Calculated properties

3C-SiC (F-43m), Mo_Si defect, charge state 0, 2 unpaired spins / r²SCAN / Mo displacement from the ideal lattice site 0.00 Å